Computed values

gaseous AlH2(NiPr2)⁺, doublet, cation of: (diisopropylamido)dihydridoaluminium / ωB97X-D3(BJ) / Al-H distance (center to ligand): 1.563 Å / Al-N distance: 1.915 Å / H-Al-H angle: 135 degrees / H-Al-N angle: 112 degrees
rhombohedral IGZO (space group R3m), Si_Zn defect, ordered model, charge +2 / DFT-PBEsol (remark: its small supercell probably lowers the symmetry) / on-site force constant of Si (softest direction): 31.6 eV/Å² / on-site force constant of Si (intermediate direction): 37.1 eV/Å² / on-site force constant of Si (stiffest direction): 37.2 eV/Å²
gas-phase reaction CuCp2 + H2O → CuCp(OH) + CpH / PBE0-D3(BJ) / magnitude of the transition state's imaginary frequency: 783 cm-1 / O-H distance in the transition state (breaking bond): 1.406 Å / Cu-C distance in the transition state (breaking bond): 3.030 Å / C-H distance in the transition state (forming bond): 1.263 Å / Cu-O distance in the transition state (forming bond): 1.890 Å
pristine NiAl(110), F atom (bonded to 2 Al of the surface) of reacted hexafluorobutadiene (split into 2 × F (on Al) and C4F4 (on Al and Ni)), coverage 1.08 per nm² / r²SCAN ΔSCF on r²SCAN+rVV10 geometries (remark: not checked against measurements; other products may be lower) / core-level F 1s binding-energy shift (relative to F bonded to C in gaseous C4F6, 1.35 Å from its heavy neighbour, after adding the adsorbate-free surface's work function): -3.94 eV / initial-state part of the F 1s shift (relative to F bonded to C in gaseous C4F6, 1.35 Å from its heavy neighbour, after adding the adsorbate-free surface's work function): -0.58 eV / final-state (screening) part of the F 1s shift (relative to F bonded to C in gaseous C4F6, 1.35 Å from its heavy neighbour, after adding the adsorbate-free surface's work function): -3.36 eV
CHCHCHCHCCHC* dissociation to CCHCHCHCCHC* + H* at the (111) surface of rhodium / rev-vdW-DF2 / C-H distance in the transition state (breaking bond): 1.55 Å / magnitude of the transition state's imaginary frequency (rigid slab): 772 cm-1 / net Bader charge on the adsorbate in the transition state: -0.76 e / zero-point correction to the forward barrier: -0.12 eV
reaction C2F(g) + e⁻ → CF⁻(g) + C(g), parent molecule: fluoroethynyl radical / ωB97M-V//ωB97X-D3(BJ) (remark: not checked against measurements) / thermochemical threshold energy at 0 K: 4.81 eV
alpha-quartz SiO2 (space group P3221), Ga on Si's site next to interstitial H, net spin 0 μB at charge 0 and 1 μB at charge -1 / hybrid DFT (HSE06) (remark: it has rearranged away from the named sites; one charge is never the lowest (negative U); one vibration describes it poorly; from an extrapolated curve; such barriers missed their lab check, and real ones can be far lower) / classical capture barrier from the configuration-coordinate curves (electron capture at charge 0): 1.11 eV / Marcus capture barrier (electron capture at charge 0): 0.46 eV / Marcus capture barrier (hole capture at charge -1): 1.83 eV
the reaction Mo(N(CH3)2)* → Mo* + N(CH3)2* on Si-terminated tetragonal MoSi2(112) / harmonic transition-state theory on r²SCAN+rVV10//rev-vdW-DF2 (remark: the same calculation in rev-vdW-DF2 missed its lab check on barriers; the saddle has no imaginary mode on a rigid slab; the barrier may be too low, as DFT didn't follow the whole path) / log10 of the forward rate constant in s⁻¹ (200 °C): 0.8 / log10 of the forward rate constant in s⁻¹ (300 °C): 2.9 / log10 of the forward rate constant in s⁻¹ (400 °C): 4.3 / log10 of the backward rate constant in s⁻¹ (300 °C, per site at unit coverages): 4.9
gaseous SeH(SiMe3), name: hydrido(trimethylsilyl)selenium / B2GP-PLYP-D3(BJ)//ωB97X-D3(BJ) (remark: not checked against measurements; the ion is at best metastable) / adiabatic electron affinity (the anion is in loosely held pieces): -0.57 eV / anion vertical detachment energy (the anion is in loosely held pieces): 1.65 eV
amorphous indium gallium zinc oxide with an atomic ratio of In:Ga:Zn = 1:3:6, O atom (bonded to 2 Ga and 1 Zn; 3.13 Å from the defect) at an O vacancy holding one H (charge -1; as H on metal; the missing O was bonded to 1 Ga and 3 Zn; nearest metals Ga at 1.7 Å, Zn at 2.0 Å, Zn at 2.7 Å, Zn at 3.1 Å and Zn at 3.2 Å) / DFT (r2SCAN) (remark: such values missed their lab check; a learned potential made the glass; it may ionize in a larger cell; metals trap two of the electrons, and in HSE06 such forms are almost never as stable as charge +1) / quadrupole coupling C_Q of ¹⁷O: 5.90 MHz / field-gradient asymmetry η: 0.71
the gas-phase dissociative electron attachment e⁻ + ZnCl(OiPr) → Zn(OiPr) + Cl⁻ / ωB97M-V//ωB97X-D3(BJ) (remark: not checked against measurements) / thermochemical threshold energy at 0 K: 0.92 eV
substitutional Si on the Hf site with a paired O vacancy at the 180° domain boundary on the (010) plane in polar Pca2₁ Hf0.5Zr0.5O2, with the tetragonal pattern reversed and the polar layers in register, which is locally Pbca, cations ordered in planes that alternate along c, charge 0, defect at (0, 0, 0) and (0.25, -0.25, 0.25) of the non-polar parent's cell, 3-fold O site, one defect per 53 Å² of wall / r²SCAN+rVV10 (remark: not checked against measurements; the defect partly reverses its neighbours) / binding energy to the wall (positive if they attract): -0.027 eV / size of its energy difference between the two domains: 0.001 eV